DFT results

With rev-vdW-DF2, we obtain for the surface reaction NHN_ads → N$_2$_ads + H_ads on single-crystal Ru(0001) a N-H distance in the transition state (breaking bond) of 1.45 Å, a magnitude of the transition state's imaginary frequency (rigid slab) of 1234 cm-1, a net Bader charge on the adsorbate in the transition state of -0.71 e and a zero-point correction to the forward barrier of -0.21 eV.
With rev-vdW-DF2, we obtain for H loss from adsorbed Mo(NH$_2$)(CO)$_3$ to give Mo(NH)(CO)$_3$* and H* on β-Mo$_2$N(001) with Mo/N termination a N-H distance in the transition state (breaking bond) of 1.34 Å, a magnitude of the transition state's imaginary frequency (rigid slab) of 1110 cm-1, a net Bader charge on the adsorbate in the transition state of -1.91 e and a zero-point correction to the forward barrier of -0.18 eV.
With rev-vdW-DF2, we obtain for the dissociation of Ta(NH)Cl* into TaNCl* and H* on N-terminated ε-TaN(10$\bar{1}$1) a N-H distance in the transition state (breaking bond) of 1.30 Å, a magnitude of the transition state's imaginary frequency (rigid slab) of 1261 cm-1, a net Bader charge on the adsorbate in the transition state of 0.07 e and a zero-point correction to the forward barrier of -0.15 eV.
Calculations on the reaction CH2NH* → CH2N* + H* on Mo/Si-terminated tetragonal MoSi2(110) with rev-vdW-DF2 yield a N-H distance in the transition state (breaking bond) of 1.43 Å, a magnitude of the transition state's imaginary frequency (rigid slab) of 1431 cm-1, a net Bader charge on the adsorbate in the transition state of -1.22 e and a zero-point correction to the forward barrier of -0.20 eV.
With rev-vdW-DF2, we obtain for the surface reaction CH$_3$NH_ads → CH$_3$N_ads + H_ads on single-crystal Mo(111) a N-H distance in the transition state (breaking bond) of 1.50 Å, a magnitude of the transition state's imaginary frequency (rigid slab) of 1347 cm-1, a net Bader charge on the adsorbate in the transition state of -0.91 e and a zero-point correction to the forward barrier of -0.22 eV.
Calculations on CH$_3$C(N)NH$_2$* → CH$_3$C(N)NH* + H* on Al/Co-terminated CoAl(110) with rev-vdW-DF2 yield a N-H distance in the transition state (breaking bond) of 1.43 Å, a magnitude of the transition state's imaginary frequency (rigid slab) of 1336 cm-1, a net Bader charge on the adsorbate in the transition state of -1.42 e and a zero-point correction to the forward barrier of -0.20 eV.
Calculations on the reaction HMe-amd* → Me-amd* + H* on Co/Si-terminated CoSi(100) (HMe-amd: N,N'-dimethylacetamidine, Me-amd: N,N'-dimethylacetamidinate) with rev-vdW-DF2 yield a N-H distance in the transition state (breaking bond) of 1.38 Å, a magnitude of the transition state's imaginary frequency (rigid slab) of 1141 cm-1, a net Bader charge on the adsorbate in the transition state of -0.41 e and a zero-point correction to the forward barrier of -0.17 eV.
With rev-vdW-DF2, we obtain for the reaction Ti(NH3)Br* → Ti(HBr)(NH2)* on N/Ti-terminated TiN(100) (remark: a lower path, on which other bonds change too, may exist) a N-H distance in the transition state (breaking bond) of 2.37 Å, a Br-H distance in the transition state (forming bond) of 1.49 Å, a magnitude of the transition state's imaginary frequency (rigid slab) of 471 cm-1, a net Bader charge on the adsorbate in the transition state of 0.61 e and a zero-point correction to the forward barrier of -0.19 eV.
Calculations on the reaction NH2N* → NHN* + H* on W(110) with rev-vdW-DF2 yield a N-H distance in the transition state (breaking bond) of 1.42 Å, a magnitude of the transition state's imaginary frequency (rigid slab) of 1392 cm-1, a net Bader charge on the adsorbate in the transition state of -1.12 e and a zero-point correction to the forward barrier of -0.22 eV.
Calculations on the decomposition of NH$_2$* into NH* and H* over Ni/Si-terminated NiSi(010) (lattice constants ordered b < a < c) with rev-vdW-DF2 yield a N-H distance in the transition state (breaking bond) of 1.54 Å, a magnitude of the transition state's imaginary frequency (rigid slab) of 1139 cm-1, a net Bader charge on the adsorbate in the transition state of -1.20 e and a zero-point correction to the forward barrier of -0.23 eV.
Calculations on the surface reaction CNH$_2$_ads → CNH_ads + H_ads on single-crystal Ni(111) with rev-vdW-DF2 yield a N-H distance in the transition state (breaking bond) of 1.44 Å, a magnitude of the transition state's imaginary frequency (rigid slab) of 1384 cm-1, a net Bader charge on the adsorbate in the transition state of -0.38 e and a zero-point correction to the forward barrier of -0.19 eV.
With rev-vdW-DF2, we obtain for the reaction NH$_2$* + O* → NH* + OH* on Al-terminated Al$_3$Ti(110) a N-H distance in the transition state (breaking bond) of 1.45 Å, a H-O distance in the transition state (forming bond) of 1.16 Å, a magnitude of the transition state's imaginary frequency (rigid slab) of 903 cm-1, a net Bader charge on the adsorbate in the transition state of -2.55 e and a zero-point correction to the forward barrier of -0.16 eV.
With rev-vdW-DF2, we obtain for the surface reaction NH$_2$N_ads → NHN_ads + H_ads on single-crystal Rh(211) a N-H distance in the transition state (breaking bond) of 1.52 Å, a magnitude of the transition state's imaginary frequency (rigid slab) of 714 cm-1, a net Bader charge on the adsorbate in the transition state of -0.32 e and a zero-point correction to the forward barrier of -0.21 eV.
Calculations on the surface reaction CH$_2$NH$_2$_ads → CH$_2$NH_ads + H_ads on single-crystal Ir(111) with rev-vdW-DF2 yield a N-H distance in the transition state (breaking bond) of 1.61 Å, a magnitude of the transition state's imaginary frequency (rigid slab) of 926 cm-1, a net Bader charge on the adsorbate in the transition state of -0.16 e and a zero-point correction to the forward barrier of -0.24 eV.
With rev-vdW-DF2, we obtain for CH$_2$NH* → CH$_2$N* + H* on Al/Ir-terminated IrAl(110) a N-H distance in the transition state (breaking bond) of 1.35 Å, a magnitude of the transition state's imaginary frequency (rigid slab) of 1508 cm-1, a net Bader charge on the adsorbate in the transition state of -0.81 e and a zero-point correction to the forward barrier of -0.20 eV.
Calculations on the reaction CH2NH2* → CH2NH* + H* on Si/Ti-terminated C54-TiSi2(131) (axes a < b < c) with rev-vdW-DF2 yield a N-H distance in the transition state (breaking bond) of 1.55 Å, a magnitude of the transition state's imaginary frequency (rigid slab) of 744 cm-1, a net Bader charge on the adsorbate in the transition state of -1.14 e and a zero-point correction to the forward barrier of -0.22 eV.